Simulation summary

Sn:Hf₀.₅Zr₀.₅O₂, tetragonal P42/nmc, 6.25% cation-site substitution with 3.12% O-site vacancies that are not charge-compensated, stress-free, one quasi-random Hf15Zr15Sn2O62 cell by r2SCAN+rVV10 (remark: not checked against measurements) -> bulk modulus K (VRH) 188 GPa, shear modulus (Voigt–Reuss–Hill average) 59 GPa
polar orthorhombic ZrO₂ (space group 29) with cation-site Tb at 6.25% and compensating O vacancies on 1.56% of the O sublattice, stress-free, one quasi-random Zr30Tb2O63 cell by DFT-HSE06 (remark: not checked against measurements) -> bulk modulus K (VRH) 208 GPa, shear modulus (Voigt–Reuss–Hill average) 98 GPa
tetragonal (P42/nmc) ZrO2 with Gd on 3.12% of the cation sites, Sc on 3.12% of the cation sites and compensating vacancies on 1.56% of the O sites, stress-free, one quasi-random Zr30GdScO63 cell by r2SCAN+rVV10 (remark: not checked against measurements) -> bulk modulus K (VRH) 188 GPa, shear modulus (Voigt–Reuss–Hill average) 70 GPa
Pca2_1 Hf₀.₅Zr₀.₅O₂:(Y,Ce) with 6.25% Y and 3.12% Ce on the cation sublattice and 1.56% charge-compensating V_O on the O sublattice, stress-free, one quasi-random Zr15Hf14Y2CeO63 cell by DFT (LDA) (remark: not checked against measurements) -> bulk modulus K (VRH) 225 GPa, shear modulus (Voigt–Reuss–Hill average) 102 GPa
polar orthorhombic ZrO₂ (space group 29) with cation-site Ba at 6.25% and compensating O vacancies on 3.12% of the O sublattice, stress-free, one quasi-random Zr30Ba2O62 cell by DFT (LDA) (remark: not checked against measurements) -> bulk modulus K (VRH) 189 GPa, shear modulus (Voigt–Reuss–Hill average) 94 GPa
ZrO₂:(Ta,N) in the polar Pca2₁ phase, 6.25% cation-site Ta and 3.12% anion-site N, stress-free, one quasi-random Zr30Ta2O62N2 cell by DFT-r2SCAN (remark: not checked against measurements) -> bulk modulus K (VRH) 204 GPa, shear modulus (Voigt–Reuss–Hill average) 107 GPa
polar orthorhombic (Pca21) HfO2 with Nd on 6.25% of the cation sites and compensating vacancies on 1.56% of the O sites, stress-free, one quasi-random Hf30Nd2O63 cell by DFT-HSE06 (remark: not checked against measurements) -> bulk modulus K (VRH) 204 GPa, shear modulus (Voigt–Reuss–Hill average) 105 GPa
La,P-codoped polar orthorhombic Hf₀.₅Zr₀.₅O₂ (Pca2₁) with 6.25% La and 6.25% P on the cation sites, stress-free, one quasi-random Hf14Zr14La2P2O64 cell by DFT-PBEsol (remark: not checked against measurements; the polar phase is strongly distorted; a more distorted form of the stress-free polar phase is lower; uncertain, as one strain is very soft) -> bulk modulus K (VRH) 136 GPa, shear modulus (Voigt–Reuss–Hill average) 49 GPa